SnSi5C4Ge2 [#156] by GFN1-xTB (tight binding) -> density of states within about 0.4 eV of the Fermi level 0.143 states/eV per atom
zinc-blende GaAs [F-43m], Ge substituting for Ga, 1 in 16 by DFT (PBE) (remark: doubtful) -> substitution energy 1.22 eV
MoWNb2(010) [#65], slab thickness = 9.1 Å by DFT (PBEsol) -> calculated band gap 0.00 eV
body-centered cubic Ta, neutral monovacancy, 32-atom supercell, referenced to the pure elements by DFT (PBE) (remark: doubtful: it includes the strain energy of another functional's geometry) -> formation energy 2.49 eV; vs lab value: Ta (Im-3m): vacancy formation energy 2.8 eV (monovacancy formation enthalpy, positron annihilation)